Simulation summary

Formula  System  Theory  Remark  Result
amorphous gallium zinc oxide with an atomic Ga:Zn ratio of 2:1  O atom (bonded to 3 Ga; 3.09 Å from the defect) at interstitial H (charge +1; as a hydroxyl; nearest metals Ga at 2.3 Å, Zn at 2.5 Å, Zn at 2.5 Å, Ga at 2.9 Å and Ga at 3.1 Å)  LAK on r2SCAN geometries  such values missed their lab check; a learned potential made the glass  ¹⁷O QCC (C_Q) 5.72 MHz
amorphous In-Ga-Zn-O (In:Ga:Zn = 3:2:1)  O atom (bonded to 3 Ga; 3.41 Å from the defect) at interstitial H (charge -1; as a hydroxyl; nearest metals Ga at 2.3 Å, Zn at 2.6 Å, In at 2.7 Å, Ga at 2.7 Å and Ga at 3.0 Å)  LAK on r2SCAN geometries  such values missed their lab check; a learned potential made the glass; it may ionize in a larger cell; metals trap two of the electrons, and in HSE06 such forms are almost never as stable as charge +1  ¹⁷O QCC (C_Q) 5.39 MHz
amorphous gallium zinc oxide with an atomic Ga:Zn ratio of 5:1  O atom (bonded to 2 Ga and 1 Zn; 3.44 Å from the defect) at an O vacancy (charge +2; the missing O was bonded to 2 Ga and 1 Zn; nearest metals Ga at 2.0 Å, Ga at 2.1 Å, Zn at 2.5 Å, Ga at 3.6 Å and Zn at 3.7 Å)  HSE06 on r2SCAN geometries  such values missed their lab check; a learned potential made the glass  ¹⁷O QCC (C_Q) 5.84 MHz
amorphous In-Ga-Zn-O (In:Ga:Zn = 10:1:1)  O atom (bonded to 4 In; 3.98 Å from the defect) at interstitial H (charge -1; as H on metal; nearest metals Zn at 1.8 Å, In at 1.9 Å, In at 2.9 Å, In at 3.3 Å and In at 3.4 Å)  r2SCAN  such values missed their lab check; a learned potential made the glass; the structure isn't a minimum in HSE06; usually not the lowest form at this charge; the sign means little, as η is near 1  ¹⁷O QCC (C_Q) 1.60 MHz; electric-field-gradient (EFG) asymmetry η 0.92
amorphous indium gallium oxide with an atomic In:Ga ratio of 1:5  O atom (bonded to 3 Ga; to 1 In and 2 Ga without the defect; 2.57 Å from the defect) at interstitial H (charge -1; as a hydroxyl; nearest metals Ga at 2.3 Å, Ga at 2.5 Å, Ga at 2.6 Å, Ga at 2.7 Å and Ga at 2.7 Å)  HSE06 on r2SCAN geometries  such values missed their lab check; a learned potential made the glass; metals trap two of the electrons, and in HSE06 such forms are almost never as stable as charge +1; includes a lasting rearrangement of the glass  ¹⁷O QCC (C_Q) -4.54 MHz
amorphous In-Ga-Zn oxide (In:Ga:Zn = 5:1:6)  O atom (bonded to 2 In and 1 Zn; 3.71 Å from the defect) at interstitial H (charge +1; as a hydroxyl; nearest metals Zn at 2.4 Å, Zn at 2.4 Å, In at 2.6 Å, Ga at 2.7 Å and In at 2.9 Å)  HSE06 on r2SCAN geometries  such values missed their lab check; a learned potential made the glass  ¹⁷O QCC (C_Q) 3.89 MHz
amorphous In-Ga-Zn oxide (In:Ga:Zn = 1:4:1)  O atom (bonded to 1 In and 2 Ga; 2.70 Å from the defect) at an O vacancy holding two H (charge +2; as one H on metal and a hydroxyl; the missing O was bonded to 3 Ga and 1 Zn; nearest metals Ga at 1.8 Å, Ga at 2.0 Å, Ga at 2.4 Å, Zn at 2.7 Å and Ga at 3.5 Å)  HSE06 on r2SCAN geometries  such values missed their lab check; a learned potential made the glass  ¹⁷O QCC (C_Q) 5.56 MHz
amorphous indium gallium oxide with an atomic In:Ga ratio of 1:2  O atom (bonded to 3 Ga; 3.05 Å from the defect) at an O vacancy with one H 3.4 Å away (charge +1; as H on metal; the missing O was bonded to 1 In and 3 Ga; the metals nearest to the vacant site are Ga at 1.8 Å, Ga at 2.0 Å, Ga at 2.2 Å, In at 2.7 Å and Ga at 3.3 Å)  LAK on r2SCAN geometries  such values missed their lab check; a learned potential made the glass  ¹⁷O QCC (C_Q) 5.05 MHz
amorphous In-Ga-Zn-O (In:Ga:Zn = 3:1:1)  O atom (bonded to 3 In and 1 Zn at 2.04 to 2.16 Å), undefected host, quenched structure no. 7  HSE06 on r2SCAN geometries  such values missed their lab check; a learned potential made the glass  ¹⁷O QCC (C_Q) 2.92 MHz
amorphous In-Ga-Zn oxide (In:Ga:Zn = 2:1:3)  O atom (bonded to 2 In and 2 Zn; 2.82 Å from the defect) at an O vacancy holding two H (charge +2; as one H on metal and a hydroxyl; the missing O was bonded to 4 In; nearest metals In at 2.2 Å, In at 2.2 Å, In at 2.5 Å, Zn at 3.0 Å and In at 3.1 Å)  LAK on r2SCAN geometries  such values missed their lab check; a learned potential made the glass; includes a lasting rearrangement of the glass  ¹⁷O QCC (C_Q) 2.59 MHz
amorphous In-Zn oxide (In:Zn = 2:1)  O atom (bonded to 2 In and 1 Zn; to 3 In and 1 Zn without the defect; 3.34 Å from the defect) at interstitial H (charge -1; as a hydroxyl; nearest metals Zn at 2.4 Å, In at 2.6 Å, In at 2.7 Å, Zn at 2.8 Å and In at 2.9 Å)  HSE06 on r2SCAN geometries  such values missed their lab check; a learned potential made the glass; it may ionize in a larger cell; metals trap two of the electrons, and in HSE06 such forms are almost never as stable as charge +1; includes a lasting rearrangement of the glass  ¹⁷O QCC (C_Q) 3.61 MHz
a-Ga2O3  O atom (bonded to 4 Ga; 2.88 Å from the defect) at interstitial H (charge -1; as a hydroxyl; nearest metals Ga at 2.5 Å, Ga at 2.5 Å, Ga at 2.7 Å, Ga at 2.9 Å and Ga at 3.1 Å)  HSE06 on r2SCAN geometries  such values missed their lab check; a learned potential made the glass; metals trap two of the electrons  ¹⁷O QCC (C_Q) -1.27 MHz
amorphous gallium zinc oxide with an atomic Ga:Zn ratio of 1:1  O atom (bonded to 1 Ga and 3 Zn; 2.84 Å from the defect) at an O vacancy holding one H (charge -1; as H on metal; the missing O was bonded to 2 Ga and 1 Zn; nearest metals Ga at 1.7 Å, Ga at 2.0 Å, Zn at 2.2 Å, Ga at 3.6 Å and Ga at 3.6 Å)  LAK on r2SCAN geometries  such values missed their lab check; a learned potential made the glass; metals trap two of the electrons; the sign means little, as η is near 1  ¹⁷O QCC (C_Q) 2.67 MHz
amorphous In-Ga-Zn-O (In:Ga:Zn = 5:1:3)  O atom (bonded to 1 In and 2 Ga; 3.24 Å from the defect) at an O vacancy (charge 0; the missing O was bonded to 2 In, 1 Ga and 1 Zn; nearest metals In at 1.7 Å, In at 1.9 Å, Zn at 2.6 Å, Ga at 3.2 Å and Ga at 3.3 Å)  LAK on r2SCAN geometries  such values missed their lab check; a learned potential made the glass  ¹⁷O QCC (C_Q) 4.68 MHz
amorphous indium gallium oxide with an atomic In:Ga ratio of 2:1  O atom (bonded to 3 In and 1 Ga; 3.43 Å from the defect) at an O vacancy holding one H (charge -1; as H on metal; the missing O was bonded to 2 In and 2 Ga; nearest metals In at 1.6 Å, In at 2.0 Å, Ga at 2.2 Å, Ga at 3.0 Å and Ga at 3.3 Å)  LAK on r2SCAN geometries  such values missed their lab check; a learned potential made the glass; it may ionize in a larger cell; metals trap two of the electrons, and in HSE06 such forms are almost never as stable as charge +1; includes a lasting rearrangement of the glass  ¹⁷O QCC (C_Q) -1.89 MHz
amorphous In-Zn oxide (In:Zn = 5:1)  O atom (bonded to 3 In and 1 Zn; 3.14 Å from the defect) at an O vacancy (charge 0; the missing O was bonded to 3 In; nearest metals In at 1.7 Å, In at 1.8 Å, In at 2.1 Å, In at 3.5 Å and In at 3.8 Å)  LAK on r2SCAN geometries  such values missed their lab check; a learned potential made the glass; it may ionize in a larger cell  ¹⁷O QCC (C_Q) 1.46 MHz
amorphous Ga-Zn oxide (Ga:Zn = 1:5)  O atom (bonded to 4 Zn; 3.74 Å from the defect) at an O vacancy (charge +2; the missing O was bonded to 1 Ga and 2 Zn; nearest metals Ga at 2.4 Å, Zn at 2.7 Å, Zn at 2.7 Å, Zn at 2.7 Å and Zn at 2.8 Å)  LAK on r2SCAN geometries  such values missed their lab check; a learned potential made the glass  ¹⁷O QCC (C_Q) 1.41 MHz
amorphous indium gallium oxide with an atomic In:Ga ratio of 3:1  O atom (bonded to 3 In and 1 Ga; to 3 In without the defect; 3.35 Å from the defect) at interstitial H (charge -1; as a hydroxyl; nearest metals In at 2.6 Å, In at 2.6 Å, In at 2.9 Å, In at 3.2 Å and In at 3.5 Å)  HSE06 on r2SCAN geometries  such values missed their lab check; a learned potential made the glass; metals trap two of the electrons, and in HSE06 such forms are almost never as stable as charge +1  ¹⁷O QCC (C_Q) 4.07 MHz
amorphous In-Ga-Zn-O (In:Ga:Zn = 2:3:1)  O atom (bonded to 1 In and 2 Ga; 3.53 Å from the defect) at interstitial H (charge -1; as H on metal; nearest metals In at 1.8 Å, In at 2.1 Å, Ga at 2.7 Å, Ga at 2.8 Å and In at 3.2 Å)  r2SCAN  such values missed their lab check; a learned potential made the glass; the structure isn't a minimum in HSE06; usually not the lowest form at this charge; includes a lasting rearrangement of the glass  ¹⁷O QCC (C_Q) 5.97 MHz; electric-field-gradient (EFG) asymmetry η 0.61
amorphous In-Ga-Zn oxide (In:Ga:Zn = 1:3:6)  O atom (bonded to 1 Ga and 2 Zn; 2.63 Å from the defect) at interstitial H (charge +1; as a hydroxyl; nearest metals Ga at 2.2 Å, Zn at 2.3 Å, Zn at 2.3 Å, Zn at 2.7 Å and Zn at 2.8 Å)  LAK on r2SCAN geometries  such values missed their lab check; a learned potential made the glass; includes a lasting rearrangement of the glass  ¹⁷O QCC (C_Q) 3.31 MHz
a-In2O3  O atom (of a hydroxyl; neighbours In at 2.23 Å (which has 5 O), In at 2.27 Å (6 O), In at 2.42 Å (6 O); H at 0.993 Å; 0.99 Å from the defect) at interstitial H (charge -1; as a hydroxyl; nearest metals In at 2.6 Å, In at 2.7 Å, In at 2.7 Å, In at 2.8 Å and In at 2.9 Å)  LAK on r2SCAN geometries  such values missed their lab check; a learned potential made the glass; it may ionize in a larger cell; metals trap two of the electrons, and in HSE06 such forms are almost never as stable as charge +1; includes a lasting rearrangement of the glass  ¹⁷O QCC (C_Q) -4.16 MHz; electric-field-gradient (EFG) asymmetry η 0.10
amorphous In-Ga-Zn-O (In:Ga:Zn = 4:1:1)  O atom (bonded to 3 In; 2.63 Å from the defect) at interstitial H (charge -1; as H on metal; nearest metals In at 1.9 Å, In at 2.0 Å, In at 2.7 Å, In at 2.9 Å and In at 3.5 Å)  HSE06 on r2SCAN geometries  such values missed their lab check; a learned potential made the glass; usually not the lowest form at this charge  ¹⁷O QCC (C_Q) 4.09 MHz
amorphous indium zinc oxide with an atomic In:Zn ratio of 1:3  O atom (bonded to 2 In and 2 Zn; to 3 In and 1 Zn without the defect; 2.17 Å from the defect) at an O vacancy with one H 3.4 Å away (charge -1; as H on metal; the missing O was bonded to 3 In and 1 Zn; the metals nearest to the vacant site are In at 1.7 Å, Zn at 2.0 Å, Zn at 2.2 Å, Zn at 2.7 Å and Zn at 3.0 Å)  HSE06 on r2SCAN geometries  such values missed their lab check; a learned potential made the glass; it may ionize in a larger cell; metals trap two of the electrons, and in HSE06 such forms are almost never as stable as charge +1  ¹⁷O QCC (C_Q) 3.94 MHz
amorphous indium gallium oxide with an atomic In:Ga ratio of 1:1  O atom (bonded to 2 In and 1 Ga; 3.55 Å from the defect) at an O vacancy (charge +2; the missing O was bonded to 1 In and 3 Ga; nearest metals Ga at 2.2 Å, Ga at 2.3 Å, Ga at 2.3 Å, In at 2.7 Å and Ga at 3.0 Å)  r2SCAN  such values missed their lab check; a learned potential made the glass  ¹⁷O QCC (C_Q) 5.48 MHz; electric-field-gradient (EFG) asymmetry η 0.21
low-density amorphous structure of InGaZnO4 at 5.24 grams per cubic centimetre  O atom (bonded to 4 In; 3.98 Å from the defect) at an O vacancy with one H 2.5 Å away (charge -1; as H on metal; the missing O was bonded to 2 In and 2 Zn; the metals nearest to the vacant site are In at 1.7 Å, Zn at 1.8 Å, In at 2.1 Å, Zn at 2.3 Å and Ga at 3.4 Å)  r2SCAN  such values missed their lab check; a learned potential made the glass; it may ionize in a larger cell; metals trap two of the electrons, and in HSE06 such forms are almost never as stable as charge +1  ¹⁷O QCC (C_Q) -2.33 MHz; electric-field-gradient (EFG) asymmetry η 0.73
amorphous In-Ga-Zn oxide (In:Ga:Zn = 2:1:1)  O atom (bonded to 4 In; 4.00 Å from the defect) at an O vacancy holding one H (charge +1; as H on metal; the missing O was bonded to 1 In, 2 Ga and 1 Zn; nearest metals Ga at 1.8 Å, Zn at 1.8 Å, In at 2.2 Å, Ga at 2.9 Å and In at 3.7 Å)  LAK on r2SCAN geometries  such values missed their lab check; a learned potential made the glass  ¹⁷O QCC (C_Q) -1.97 MHz
amorphous indium zinc oxide with an atomic In:Zn ratio of 1:2  O atom (bonded to 4 Zn; 3.45 Å from the defect) at an O vacancy (charge +2; the missing O was bonded to 1 In and 3 Zn; nearest metals Zn at 1.6 Å, Zn at 2.2 Å, Zn at 2.2 Å, In at 3.2 Å and In at 3.3 Å)  HSE06 on r2SCAN geometries  such values missed their lab check; a learned potential made the glass; includes a lasting rearrangement of the glass  ¹⁷O QCC (C_Q) -1.79 MHz
amorphous In-Ga-Zn-O (In:Ga:Zn = 1:2:1)  O atom (bonded to 2 Ga and 1 Zn; 3.02 Å from the defect) at an O vacancy holding one H (charge -1; as H on metal; the missing O was bonded to 1 In, 1 Ga and 1 Zn; nearest metals Ga at 1.8 Å, Zn at 2.1 Å, In at 2.6 Å, Zn at 3.0 Å and Ga at 3.2 Å)  HSE06 on r2SCAN geometries  such values missed their lab check; a learned potential made the glass; it may ionize in a larger cell; metals trap two of the electrons, and in HSE06 such forms are almost never as stable as charge +1  ¹⁷O QCC (C_Q) -4.86 MHz
amorphous indium zinc oxide with an atomic In:Zn ratio of 1:1  O atom (bonded to 2 In and 2 Zn at 2.00 to 2.13 Å), undefected host, quenched structure no. 6  HSE06 on r2SCAN geometries  such values missed their lab check; a learned potential made the glass  ¹⁷O QCC (C_Q) 3.56 MHz
amorphous In-Ga-Zn-O (In:Ga:Zn = 1:1:2)  O atom (bonded to 2 Ga and 2 Zn; 3.91 Å from the defect) at an O vacancy with one H 3.1 Å away (charge -1; as H on metal; the missing O was bonded to 2 Ga and 1 Zn; the metals nearest to the vacant site are In at 1.8 Å, Zn at 2.1 Å, Ga at 2.7 Å, In at 3.0 Å and Ga at 3.1 Å)  r2SCAN  such values missed their lab check; a learned potential made the glass; it may ionize in a larger cell; metals trap two of the electrons, and in HSE06 such forms are almost never as stable as charge +1  ¹⁷O QCC (C_Q) -1.54 MHz; electric-field-gradient (EFG) asymmetry η 0.69
amorphous In-Ga-Zn-O (In:Ga:Zn = 1:3:2)  O atom (bonded to 3 Ga; 1.78 Å from the defect) at an O vacancy (charge +2; the missing O was bonded to 3 Ga; nearest metals Ga at 1.9 Å, Ga at 2.1 Å, Ga at 2.4 Å, Ga at 3.3 Å and Ga at 3.3 Å)  r2SCAN  such values missed their lab check; a learned potential made the glass; includes a lasting rearrangement of the glass  ¹⁷O QCC (C_Q) 5.99 MHz; electric-field-gradient (EFG) asymmetry η 0.03